monoclinic HfO2 [P21/c], Re on Hf's site, in its lowest form at each charge
functional: r2SCAN
remark: the supercell may bias an open shell's anisotropy; not checked against measurements
slope of the formation energy with tensile biaxial strain in the (001) plane (charge +1, Fermi level at the valence band top): 92 meV/%
slope of the formation energy with tensile strain under uniaxial stress along [100] (charge +1, Fermi level at the valence band top): 55 meV/%

surface reaction cyclo[CH(O)CHCHCHCHCH](ads) → C6H6(ads) + O(ads) on Mo(111)
functional: RPBE//rev-vdW-DF2
remark: not checked against measurements
reaction energy (each species adsorbed separately): -1.08 eV

a-In2O3, hydroxyl's O at interstitial H (charge -1; with two electrons trapped on metals)
functional: LAK ΔSCF on r2SCAN geometries
remark: a learned potential made the glass; most sites may ionize in a larger cell; some sites aren't minima in HSE06; most sites include a lasting rearrangement of the glass; most sites are probably less stable than at charge +1
scatter (1σ) of the core-level O 1s binding-energy shift (over 16 sites): 0.27 eV

isolated neutral Ar–Co diatomic system, lowest electronic state found, classical scattering by the repulsive part of the potential, by centre-of-mass energy
functional: scalar-relativistic r2SCAN
remark: not checked against measurements
momentum-transfer cross section (at 100 eV): 3.04 Å²
momentum-transfer cross section (at 300 eV): 1.79 Å²
momentum-transfer cross section (at 1000 eV): 0.958 Å²
momentum-transfer cross section (at 3000 eV): 0.456 Å²

hydrogen interstitial defect in amorphous In-Ga-Zn oxide of metal composition In:Ga:Zn = 1:2:1, charge +1, as a hydroxyl whose O is bonded to Ga at 1.89 Å, Ga at 2.05 Å, with the next O 1.65 Å from H
functional: r2SCAN
remark: a learned potential made the glass; this method's wavenumbers just missed their lab check
harmonic O-H stretch wavenumber: 3004 cm-1
O-H bond length: 1.001 Å
Bader charge of H: 0.62 e

orthorhombic Hf0.5Zr0.5O2 between TiN(111) electrodes with 5.6 more O per nm², Zr atom (bonded to 6 O at 2.10 to 2.41 Å and 1 C at 2.17 Å; bonded to the added C; 2.7 Å into the orthorhombic Hf0.5Zr0.5O2 from the electrode's outer plane that the polarization points away from) at C on O's site (1.4 Å outside the electrode's outer plane that the polarization points away from) in a stack
functional: r2SCAN ΔSCF
remark: atoms' shifts narrowly missed their lab check; one small model of the interface; the oxide has a head-to-head domain wall; a final state screened by an electron from the metal, up to 1 eV under the poorly screened one; the oxide's binding energies are probably too high
difference of the Zr 3d binding energy from that of gaseous ZrF4 (the solid's counted from the Fermi level, and the gas's from the vacuum level): -9.62 eV

diamond cubic Si, Au_Si–H_i complex, charge +1, spin 1/2, about C1 symmetry, nucleus: Si with 3 Si at 2.33 to 2.36 Å and 1 Au at 2.49 Å, with the most spin
functional: DD-PBE0 on HSE06 geometries
remark: the isotropic part lacks core polarization
isotropic ²⁹Si hyperfine coupling a: -84.0 MHz
axial ²⁹Si hyperfine coupling b (A∥ = a + 2b): -29.0 MHz

thermal atomic layer deposition of Ru on Ru(0001) from RuOF4 and N2H4, with RuOF4 dosed first, doses: 10 Pa for 2 s then 100 Pa for 10 s, with 5 s purges
functional: a mean-field microkinetic model on optB88-vdW//rev-vdW-DF2 (worse than guessing on published processes)
remark: this model missed its lab check; no growth of Ru, with solid RuO2 favoured; that may be false, as this functional puts deposition too far uphill
net Ru growth per cycle (100 °C): 0.00 atoms/nm²

InGaZnO4 [P2/m], F_i–H_i complex, Ga and Zn ordered in rows, charge 0, C1 symmetry
functional: PBEsol at r2SCAN's lattice
bond length H-O (at the defect, 84-site cell, one k-point): 0.986 Å
distance H···F (to the nearest acceptor that the defect's H faces, 84-site cell, one k-point): 2.018 Å
bond length F-Ga (at the defect, 84-site cell, one k-point): 1.935 Å

amorphous SiO2 film surface with an areal OH density of 4.1/nm², reaction [C2H3O2]* + Hf(OtBu)4 → OtBu* + [C2H3O2]Hf(OtBu)3 (Hf(OtBu)4 = tetrakis(tert-butoxo)hafnium) at a full inhibitor layer of acetic acid (bound by AcOH + OH* → C2H3O2* + H2O; 3.4 per nm²), less one molecule per cell,, 1.45 nm² cell, gas at 10 Pa
functional: transition-state theory on rev-vdW-DF2//r2SCAN+rVV10
remark: not checked against measurements; one patch of a glass that a learned potential made; the slab has a lower form; with estimated vibrations
log10 of the net rate per site in s⁻¹, ignoring competing reactions (150 °C): -8.2
log10 of the net rate per site in s⁻¹, ignoring competing reactions (250 °C): -7.8
log10 of the net rate per site in s⁻¹, ignoring competing reactions (350 °C): -7.6

4H-SiC, Ir_Si, on the hexagonal site of Si, net spin 2 μB at charge -1 and 3 μB at charge -2
functional: r2SCAN
mass-weighted displacement ΔQ between the charge states (-1/-2): 0.55 amu^½ Å
largest displacement of an atom between the charge states (-1/-2): 0.06 Å

isolated neutral He–Lu diatomic system, lowest electronic state found
functional: scalar-relativistic r2SCAN
highest occupied orbital energy (0.1 Å apart): -4.25 eV
highest occupied orbital energy (0.125 Å apart): -4.25 eV
highest occupied orbital energy (0.15 Å apart): -4.23 eV
highest occupied orbital energy (0.2 Å apart): -4.22 eV
highest occupied orbital energy (0.25 Å apart): -4.27 eV
highest occupied orbital energy (0.3 Å apart): -4.37 eV

gaseous InH3(NHMe2), name: (dimethylamine)trihydridoindium
functional: binary-encounter-Bethe (BEB) theory on Hartree-Fock orbitals with an ωB97M-V threshold
remark: not checked against measurements
total electron-impact ionization cross section at 70 eV: 13.2 Å²
total electron-impact ionization cross section at 100 eV: 12.9 Å²
total electron-impact ionization cross section at 200 eV: 10.3 Å²
total electron-impact ionization cross section at 500 eV: 6.20 Å²
total electron-impact ionization cross section at 1000 eV: 3.81 Å²

aqueous equilibrium [VO(OH)3] + Cl⁻ + H2O + H⁺ ⇌ [VO2Cl(H2O)3]
functional: LC-ωPBE-D3(BJ)/SMD//B3LYP-D4 with no outer waters and a literature proton hydration energy
remark: not checked against measurements, and ωB97M-V/SMD's mean absolute error on binding constants is 8.1 log units
log10 of the equilibrium constant at 25 °C: 0.2

HfO2 in the tetragonal P42/nmc phase with 12.5% lanthanum and 6.25% tungsten substitution on the cation sublattice, stress-free, one quasi-random Hf26La4W2O64 cell
functional: HSE06
remark: not checked against measurements; the tetragonal cell is distorted, and is tetragonal only on average
calculated band gap (counting any defect levels): 4.62 eV

a 4-atom In cluster on bare α-Al2O3(0001), lowest form found, unreacted with the surface
functional: HSE06+D3(BJ)//r2SCAN+rVV10
remark: the same calculation in r2SCAN+rVV10 missed its lab check; the flat form isn't level
binding energy per atom against isolated adatoms (positive if bound): 0.50 eV
binding energy per atom against free atoms (positive if bound): 2.25 eV
energy to split into adsorbed clusters of 2 and 2 atoms: 0.55 eV

zincblende InP, Co_In, with the pure elements as reservoirs
functional: HSE06
remark: a hybrid suits this metal reservoir poorly; not checked against measurements
formation energy with Fermi level in mid gap: 0.51 eV
most stable charge with Fermi level in mid gap: -1 e
formation energy with Fermi level at valence band top (charge 0): 1.07 eV
formation energy with Fermi level at valence band top (charge -1): 1.22 eV

Zn(C2H5)(hfac) adsorbed on Ir(111), hfac: hexafluoroacetylacetonate
functional: detailed balance with unit sticking on r2SCAN+rVV10//rev-vdW-DF2
remark: the same calculation in rev-vdW-DF2 missed its lab check on binding energies; some starts fell apart, so it may be short-lived
log10 of the desorption rate constant in s⁻¹ (200 °C): -16.2
log10 of the desorption rate constant in s⁻¹ (300 °C): -9.8
log10 of the desorption rate constant in s⁻¹ (400 °C): -5.3

exchange reaction Si(CH3)4(g) + Si2H6(g) → SiH(CH3)3(g) + CH3SiH2SiH3(g)
functional: CCSD(T)//ωB97X-D3(BJ)
remark: not checked against measurements
activation enthalpy at 298 K (from separated reactants, singlet path): 301.8 kJ/mol

clean (100)-oriented tungsten surface, one impact of a neutral 25 eV He atom, incident along the normal, on a line that passes 1.19 Å from W at the top and 1.11 Å from W 1.5 Å below the top, slab at 0 K, depths below the host's highest atom, negative above it
functional: r2SCAN molecular dynamics
remark: one trajectory, not a mean
gain in potential energy (at 12.4 fs): 11.45 eV
gain in potential energy (at 13.8 fs): 20.14 eV
gain in potential energy (at 20.1 fs): 6.57 eV
gain in potential energy (at 26.4 fs): 1.68 eV
gain in potential energy (at 30.4 fs): 0.83 eV
gain in potential energy (at 36.2 fs): 0.65 eV

Cl substituting for Co at the coincidence interface of B20 CoSi(001) with Ta-terminated WC-type TaN(0001), one solute atom per 1.54 nm², matched at 8:21 surface cells, rotated by 0°, TaN strained by -0.5% and -1.5%
functional: r2SCAN
remark: this method missed its lab check; an idealized interface, with no sites tried inside the TaN; the host has moments that may be an artifact; the interface was relaxed in a higher electronic state; the conductor would break within itself first
Rice-Wang change in the work of separation per solute atom (negative if embrittling) (solute on the CoSi fracture surface): -4.66 eV
change in the work of separation per area (solute on the CoSi fracture surface): -0.49 J/m²

gaseous PMe2(SMe), name: (methanethiolato)dimethylphosphine
functional: CCSD(T)//ωB97X-D3(BJ)
remark: not checked against measurements; the ion is at best metastable
adiabatic electron affinity: -0.49 eV
anion vertical detachment energy: 0.95 eV

β-Ga2O3, Mn_Ga, on the Ga site with 6 O neighbours at a mean 2.00 Å, net spin 3 μB at charge +1 and 4 μB at charge 0
functional: r2SCAN
remark: such energies were too low in their lab check
vertical photoionization energy (electron release from charge 0): 2.30 eV

Al3Lu [Pm-3m], substitutional Lu on the Al sublattice paired with a single Al vacancy
functional: PBEsol
remark: not checked against measurements
binding energy (positive if they attract) (Al vacancy and Lu on Al's site): 0.22 eV